First-principles data

Q: What does r2SCAN on PBEsol geometries give for substitutional Y on the Cu site at the 1/2⟨110⟩ 60° dislocation in copper (space group Fm-3m, no. 225) (b = 1/2⟨110⟩, ξ ∥ ⟨110⟩, (111) glide plane, defect repeated periodically every 7.6 Å along the line) (remark: this method missed its lab check)?
A: The defect–dislocation interaction energy, with attraction counted as positive is 0.87 eV.

Q: What does HSE06 on r2SCAN geometries give for Si-site B impurity at the 90-degree Shockley partial dislocation in elemental silicon (space group Fd-3m, no. 227) (Burgers vector 1/6⟨112⟩, line along ⟨110⟩, glide plane (111), core structure: glide set, with the double-period reconstruction, one defect per 15.4 Å of line) (remark: the same calculation in r2SCAN missed its lab check)?
A: The Eb to the dislocation (q = -1, Eb > 0 attractive) is 0.40 eV.

Task: estimate the PBEsol result for substitutional Mg on the Rh site at the 1/2⟨110⟩ 60° dislocation in elemental rhodium (space group Fm-3m, no. 225) (b = 1/2⟨110⟩, ξ ∥ ⟨110⟩, (111) glide plane, defect repeated periodically every 8.0 Å along the line) (remark: the same calculation in r2SCAN missed its lab check in other metals).
Answer: defect–dislocation interaction energy, with attraction counted as positive 0.52 eV

Q: What does HSE06 on r2SCAN geometries give for interstitial copper at the 30° Shockley partial with an gallium core in gallium monoarsenide (space group F-43m, no. 216) (Burgers vector 1/6⟨112⟩, line along ⟨110⟩, glide plane (111), core structure: glide set, with its core atoms paired along the line, one defect per 16.0 Å of line) (remark: the same calculation in r2SCAN missed its lab check in Si; includes the potential of a charged line, which depends on the cell)?
A: The defect–dislocation binding energy at EF = EV + 0.42 eV, positive for attraction is 0.66 eV and the defect–dislocation binding energy at EF = EV + 1.27 eV, positive for attraction is 0.66 eV.